Within PBE+U, F7 Ni1 Pb1 Rb1 [Cmcm, #63] is found to have a largest local spin magnetic moment μ_spin of 1.840 μ_B.